Computed values

formula  system  theory  remark  result
CH$_3$-passivated Si(111) with one CH$_3$ per outermost Si atom  etch step (*Si)3Si(CH3) + HF(g) → (*Si)2SiF(CH3) + *SiH (HF breaking the Si-Si back bond), simulation box with 1.15 nm² in-plane area  HSE06-D3(BJ)//r2SCAN+rVV10 with a ωB97M-V cluster correction  r2SCAN+rVV10 missed its lab check on barriers; a lower path may exist  activation barrier (from the adsorbed state) 2.47 eV; transition-state energy (relative to the separated reactants) 2.35 eV; reverse barrier 2.27 eV
α-cristobalite SiO$_2$(101) with single silanols (one OH per surface Si) at 4.9 per nm²  reaction O-H* + Cu(dmap)2 → O-Cu(dmap)* + Hdmap (first ligand exchange; dmap = 1-dimethylamino-2-propoxo), slab model with a 1.63 nm² lateral cell  rev-vdW-DF2//r2SCAN+rVV10  r2SCAN+rVV10 missed its lab check on barriers  activation barrier (from the adsorbed state) 0.12 eV; transition-state energy (relative to the separated reactants) -1.64 eV; reverse barrier (from the adsorbed products) -0.01 eV; overall barrier (largest rise from any state to a later one, desorption included) 1.53 eV